Calculations on monoclinic KIn3Cr2V2Cl12 (space group C2) with r²SCAN yield a V/N of 24.3 Å³/atom.